{"formula": "amorphous Si3N4 with 4.3 NH2 and 4.3 NH per nm²", "case": "reaction N-H* + AlMe3 → N-AlMe2* + CH4 (AlMe3 = trimethylaluminium), 1.16 nm² cell, gas at 10 Pa", "xc": "transition-state theory on optB88-vdW//r2SCAN+rVV10", "remark": "r2SCAN+rVV10 missed its lab check on sticking probabilities; its edge-sharing tetrahedra may be unusually reactive; one patch of a glass that a learned potential made; the slab has a lower form", "log10 of the net rate per site in s⁻¹ at 150 °C, for this reaction in the absence of competing ones": 1.9, "log10 of the net rate per site in s⁻¹ at 250 °C, for this reaction in the absence of competing ones": 3.5, "log10 of the net rate per site in s⁻¹ at 350 °C, for this reaction in the absence of competing ones": 2.9, "log10 of the net rate per site in s⁻¹ at 450 °C, for this reaction in the absence of competing ones": 2.3}
{"formula": "polar orthorhombic (Pca21) Hf0.5Zr0.5O2", "case": "(011) film at +2% biaxial strain, one quasi-random Hf16Zr16O64 cell, single domain, axis 1 the long one and 3 along the polarization as counted from fluorite", "xc": "DFT (LDA)", "remark": "not checked against measurements", "effective piezoelectric coefficient d33,f of a clamped film along the film normal [pm/V]": -2.75}
{"formula": "gas-phase dissociation Si(CH2tBu)F3⁻ → Si(CH2tBu)F2 + F⁻", "xc": "ωB97M-V//ωB97X-D3(BJ)", "remark": "not checked against measurements; the ion is at best metastable; a dipole-bound anion wouldn't show in this basis", "dissociation energy at 0 K [eV]": 2.84}
{"formula": "clean (010) face of orthorhombic NiSi (Pnma, shortest axis b)", "case": "C atom (bonded to 3 H and Si; one of 3 alike) of intact adsorbed SiHMe3, adsorbed at a surface density of 0.89 × 10¹⁴ per cm²", "xc": "RPBE ΔSCF on r2SCAN+rVV10 geometries", "remark": "not checked against measurements; the thin slab distorts; the surface is metastable, as it has a lower form; the hole is probably overscreened in this small cell", "core-level C 1s binding-energy shift (relative to C bonded to 3 H and Si in gaseous SiHMe3, after adding the adsorbate-free surface's work function) [eV]": -0.80}
{"formula": "reorganized amorphous SiO2 surface with OH termination after HF adsorption to a coverage of 4.1 nm⁻²", "case": "reaction HF(g) → HF(surface, split or whole), lateral cell area of 1.45 nm²", "xc": "RPBE//r2SCAN+rVV10", "remark": "not checked against measurements; a rebuilt layer, which a real surface needn't reach; one patch of a glass that a learned potential made", "integral reaction energy at this coverage, averaged from zero coverage [eV]": -0.70, "mean reaction energy between 2.8 nm⁻² and this coverage [eV]": -0.95}
{"formula": "carbon–neon neutral-atom pair in isolation", "case": "lowest electronic state found, relative to the separated-atom limit", "xc": "scalar-relativistic PBE0", "remark": "not checked against measurements", "potential energy of interaction with the atoms 2.2 Å apart [eV]": 0.083, "potential energy of interaction with the atoms 2.4 Å apart [eV]": 0.026}
{"formula": "H-covered Ge(100) at 7.8 H atoms/nm², starting from the clean p(2×2) buckled-dimer surface", "case": "reaction H(g) → H(surface), lateral cell area of 1.28 nm²", "xc": "RPBE//r2SCAN+rVV10", "remark": "r2SCAN+rVV10 missed its lab check on metals; a rebuilt layer, which a real surface needn't reach", "integral reaction energy at this coverage, averaged from zero coverage [eV]": -2.57}
{"formula": "a 6-atom Mo cluster on bare TiC(100)", "case": "unreacted with the surface", "xc": "DFT-PBEsol", "remark": "the same calculation in r2SCAN+rVV10 missed its lab check", "energy of the heaped or upright form less the flat-lying form [eV]": 1.51}
{"formula": "a-SiO_x with x = 1.5 (simulation cell: Si44O66)", "case": "reaction Si-O + H2O → Si-OH + H-O of one molecule with one Si-O bond, attack at the Si of one SiO4 unit, 1.6 Å bond taken as typical, leaving O shared by 2 Si with a bridging angle of 156°", "xc": "transition-state theory on r2SCAN+rVV10", "remark": "not checked against measurements; the glass is a bond-switching model; the attacked bond doesn't fully break; a higher saddle may lie on the way; no tunnelling or back reaction", "common logarithm of the preexponential factor A in s⁻¹ (T = 25 °C, zero-point contribution included)": 14.8, "common logarithm of the rate constant in s⁻¹ at T = 400 °C, given a molecule neighboring the bond": 4.1, "log10 of the reaction rate per bond in s⁻¹ at 400 °C, in equilibrium with the gas at 1 bar": -5.0, "common logarithm of the preexponential factor A in s⁻¹ (T = 400 °C, zero-point contribution included)": 13.8, "common logarithm of the rate constant in s⁻¹ at T = 900 °C, given a molecule neighboring the bond": 8.0, "log10 of the reaction rate per bond in s⁻¹ at 900 °C, in equilibrium with the gas at 1 bar": -0.7}
{"formula": "AlMe2Cl adsorbate on Si(100)-(2×1) with every dimer atom carrying one F", "case": "coverage 0.85 per nm², reacted: split into AlCH3FCl (with F from the surface, on F) and CH3 (on Si), 1 Al-C bond opened", "xc": "ωB97M-V//r2SCAN+rVV10", "remark": "not checked against measurements; counts from the monomer, though the vapour can be largely dimers; other products may be lower", "reactive adsorption energy from the gas (negative if exothermic) [eV]": -2.38}
{"formula": "amorphous InGaZnO_x (In/Ga/Zn molar ratio 2/1/1)", "case": "Zn atom (neighbours O at 1.94, 1.95, 2.05 and 2.27 Å; H at 1.67 Å; nearest metal In at 2.99 Å; 1.67 Å from the defect) at an O vacancy holding two H (charge +1; as two H on metals; the missing O was bonded to 1 In, 1 Ga and 2 Zn; nearest metals In at 1.8 Å, Zn at 2.2 Å, Zn at 2.2 Å, Ga at 2.3 Å and Zn at 3.5 Å)", "xc": "HSE06 on r2SCAN geometries", "remark": "a learned potential made the glass; the structure isn't a minimum in HSE06; this form is never the stable one in HSE06", "s-channel spin population in the atom's projector augmented-wave sphere [electrons]": -0.013, "p-orbital spin population in the atom's PAW sphere [electrons]": 0.015, "d contribution to the atomic spin moment inside the PAW sphere [electrons]": 0.065}
{"formula": "bare W(110) substrate", "case": "ordered monolayer of the thiol C8H18S (R-SH → RS* + ½ H2, R = octyl), 3.54 molecules/nm², 1 per cell", "xc": "optB88-vdW on rev-vdW-DF2 geometries", "remark": "not checked against measurements; noisy by about 0.05 eV", "bare-substrate work function [eV]": 5.06}